We ran PBEsol on CrAu₂O₂ (P3̄m1) (+0.5% biaxial strain in the (0001) plane) and found that its spin polarization P close to the Fermi level is 86.36 %, its maximum spin magnetic moment on a single atom is 2.291 μB, its elastic strain energy is 0.514 meV atom⁻¹ and its half-trace of the in-plane stress tensor (compression negative) is 1.411 GPa.
When ZrCrAu8 (P4/m) (on the lattice of ZrTiAu8) is calculated with PBEsol (remark: doubtful), the spin polarization P close to the Fermi level is 42.61 %.